Simulation summary

Compound	Space group	Theory	Bulk modulus [GPa]
tetragonal Be2Co4NaAs2	P4/mmm	DFT-r2SCAN	47
La17ScZn18Si18	P-62m	DFT-r2SCAN	80
orthorhombic VMg3O4	Cmmm	r2SCAN+U	172
rhombohedral CuS	R-3m	DFT-r2SCAN	50
Ca6In2NF	Fm-3m	DFT-r2SCAN	44
LaCrSi2	Cmcm	DFT-r2SCAN	89
orthorhombic BiNi	Cmcm	DFT-r2SCAN	97
tetragonal Sn4Sc4Ba5K	P4/mmm	r2SCAN+rVV10	19